According to r²SCAN+rVV10, orthorhombic MoSe3 (P212121) has a formation enthalpy of -0.54 eV/atom.
At the r2SCAN level, tetragonal Fe8S7Cl (P4mm) shows a formation enthalpy of -0.51 eV/atom.
At the r2SCAN level, orthorhombic BeCN2 (Cmc21) shows a theoretical density of 2.70 g/cm^3, an energy above the convex hull of competing phases of -82 meV atom⁻¹ and an energy of cohesion of 5.84 eV/atom.
According to r2SCAN, orthorhombic K2CuMn2(SH)S3 (Aem2) has an atomic volume of 20.7 Å3/atom.